{"compound": "rutile TiO₂, clean (110) surface", "system": "ordered monolayer of the alcohol C8H18O (R-OH → RO* + H*, R = octyl, H* on a surface anion), molecular coverage 2.61 nm⁻², 1 per periodic cell", "method": "optB88-vdW on rev-vdW-DF2 geometries", "remark": "not checked against measurements; sensitive to the slab's thickness", "per-molecule reaction energy ΔEr (from the uncoated surface and gaseous reactant, ΔEr < 0 favorable) [eV]": -2.03}
{"compound": "reaction of Hf(CH₃O)₄ with CH₃CH₂OH to form Hf(CH₃CH₂O)(CH₃O)₃ and CH₃OH in the gas phase", "method": "r²SCAN-D4//ωB97X-D3(BJ)", "remark": "the same calculation in ωB97M-V missed its lab check on activation energies; the saddle lies below the separated products", "activation enthalpy at 298 K relative to the separated reactants on the singlet surface [kJ/mol]": -30.5}
{"compound": "gaseous IMe", "system": "name: 1,3-dimethylimidazol-2-ylidene", "method": "binary-encounter-Bethe (BEB) theory on Hartree-Fock orbitals with an ωB97M-V threshold", "remark": "not checked against measurements", "total electron ionization cross section at 10 eV [Å²]": 0.582, "total electron ionization cross section at 12 eV [Å²]": 1.44, "total electron ionization cross section at 15 eV [Å²]": 2.72}
{"compound": "Si3Ge (P-4m2) with Pb on 4.17% of the Si sites (1.5×10²¹ cm⁻³)", "system": "ordered alloy, periodic array of neutral dopants, site beside 2 Si and 2 Ge, at the undoped r2SCAN lattice, site symmetry mm2", "method": "r2SCAN", "remark": "not checked against measurements; another form is close in energy, and other methods may prefer it", "avg. NN bond length at the Pb atom [angstrom]": 2.593, "shortest bond length around Pb [angstrom]": 2.575, "length of the longest bond between lead and its nearest neighbours [angstrom]": 2.610, "displacement Δr of Pb relative to the host lattice site [angstrom]": 0.00, "mean NN distance dNN of the replaced atom (undoped host) [angstrom]": 2.379, "mean normal strain (εxx + εyy + εzz)/3 on freeing the cell [%]": 0.766}